Computed values

* SiO₂ (amorphous, dried, strained exposed Si, 1.4 free OH/nm²), MoO2Cl2 adsorbed on a full inhibitor layer of aniline (bound by aniline → C6H6N* + H*; 1.4 per nm²), less one molecule per cell,, supercell area of 1.45 nm²: rev-vdW-DF2//r²SCAN+rVV10 (remark: not checked against measurements; one patch of a glass that a learned potential made; the slab has a lower form) adsorption energy for molecular (undissociated) adsorption, negative if favourable -0.72 eV